Computed values

* MgLaNiAl (space group Cmc21), (110) surface, 11.9 Å film: r2SCAN+rVV10 E_vac − EF 4.14 eV
* Nb3Al5 (space group P4/mmm), Ga substituting for Al (next to 6 Al and 6 Nb), 1 in 20: DFT (r2SCAN) cell parameter a 3.958 Å, c-axis lattice parameter 8.287 Å, mean dopant-site bond length (CN = 12) 2.844 Å, ΔV/V (per-atom volumes) -0.112 %
* Zn₆Au₃Ca₂ (space group P31m, no. 157), neutral Au vacancy defect (VAu), 33 atoms/cell: DFT (r2SCAN) avg. 1NN radial relaxation around the defect (+ outward, − inward) -0.055 Å, maximum change in position of a host atom 0.205 Å
* Zr₆NO₂ (space group Pnnm, no. 58), (001) surface plane, d_slab = 19.4 Å: DFT (PBEsol) average DOS within approximately ±0.2 eV of the Fermi level 0.623 states/eV per atom
* SnAlAgTe₄ (space group I-4, no. 82), substitutional Si impurity at the Al site (SiAl), 1 of 5 replaced: hybrid DFT (HSE06) calculated widest DOS gap near the Fermi level EF 1.134 eV, calculated highest occupied to lowest unoccupied eigenvalue gap 0.000 eV
* Cu2CdSnTe4 (space group Fmm2): DFT (r2SCAN) volume 30.3 Å^3/atom
* AlTi₂C MAX phase (space group P6₃/mmc, no. 194), substitutional Sn impurity at the Al site (SnAl), x_Sn = 25%: AM05 average DOS within approximately ±0.4 eV of the Fermi level 0.388 states/eV per atom
* Ag₂BaTe₂ (space group Pnma, no. 62), (010) surface plane, d_slab = 6.9 Å: DFT (r2SCAN) electron affinity (EA) 2.96 eV